Simulation summary

optB88-vdW//r2SCAN+rVV10 gives the reaction N-H* + Ru(tmm)(CO)3 → N-Ru(CO)3(tmm·H)* (Ru(tmm)(CO)3 = tricarbonyl(trimethylenemethane)ruthenium) at a full inhibitor layer of butylamine (bound by BuNH2 → C4H11N*; 1.7 per nm²), less one molecule per cell, on amorphous Si3N4 with surface densities of 4.3 NH2 and 4.3 NH per nm² (1.16 nm² cell) (remark: not checked against measurements; its edge-sharing tetrahedra may be unusually reactive; one patch of a glass that a learned potential made; the slab has a lower form) a reaction energy from the separated reactants to the adsorbed products of -0.30 eV.